First-principles data

PBEsol + Boltzmann transport with a constant relaxation time gives ScCuGe (P-62m) (structure optimized with r2SCAN) (remark: the same calculation in r2SCAN missed its lab check on Hall coefficients for a constant mean free path; the mean Hall coefficient's sign depends on the scattering that is assumed; so anisotropic that a polycrystal's value can lie far from the mean) an ordinary Hall coefficient R0 at 295 K in a weak field parallel to a (negative for electron-like carriers) of -10.8 ×10⁻¹⁰ m³/C, a low-field ordinary Hall coefficient RH at 295 K for B ∥ c of 42.2 ×10⁻¹⁰ m³/C and a 295 K ordinary Hall coeff. (low field, avg. over directions, − for electrons, + for holes) of 6.86 ×10⁻¹⁰ m³/C.